Within r²SCAN+rVV10, a loss peak (mostly the bend of OH bonded to Hf and Si) in the infrared difference spectrum (after less before, reacting groups only, field normal to the surface, 20 cm-1 line width) of the step O-HfCl3* + MeNH2 → O-HfCl2(NHMe)* + HCl (earlier: HfCl4 binds at O-H and loses Cl as HCl) on α-cristobalite SiO2(101) with a single-silanol density of 4.9 nm⁻² (computational cell 1.6 nm² in area) (remark: not checked against measurements; the product may have lower forms) is found to have an integrated IR intensity of a single line as high as the loss peak, per cell of 130 km/mol.
Within r²SCAN+rVV10, a loss peak (mostly the O-H stretch of hydrogen-bonded OH bonded to two Hf) in the infrared difference spectrum (after less before, reacting groups only, field normal to the surface, 20 cm-1 line width) of the step O-H* + AlMe3 → O-AlMe2* + CH4 on hydroxylated m-HfO2(-111) with 2.3 terminal and 2.3 bridging OH groups per nm² (computational cell 1.3 nm² in area) (remark: not checked against measurements; the product may have lower forms) is found to have an integrated IR intensity of a single line as high as the loss peak, per cell of 38 km/mol.